DFT results

Mo$_{2}$VSe$_{2}$Te$_{4}$ (P3m1, no. 156), under biaxial strain of +2% in the (0001) plane by rev-vdW-DF2 => maximum site-projected spin moment 1.016 μB, ΔE vs. the undeformed cell 8.404 meV/atom, average in-plane normal stress (+ tensile, − compressive) 2.628 GPa
MnPb$_{4}$ intermetallic (Fmmm, no. 69), (001) plane strained biaxially by +2%, remaining dimensions unchanged by DFT (PBEsol) (remark: not the ground state) => maximum site-projected spin moment 3.488 μB, ΔE vs. the undeformed cell 7.428 meV/atom, average in-plane normal stress (+ tensile, − compressive) 2.097 GPa
neptunium bromide NpBr$_{3}$ (P6$_{3}$/m, no. 176), under biaxial strain of +2.4% in the (0001) plane by HSE03 => maximum site-projected spin moment 3.968 μB, ΔE vs. the undeformed cell 2.766 meV/atom, average in-plane normal stress (+ tensile, − compressive) 0.585 GPa
CrSeBr (C2/m, no. 12), lattice fixed to that of CrTeBr by TPSSh => maximum site-projected spin moment 3.225 μB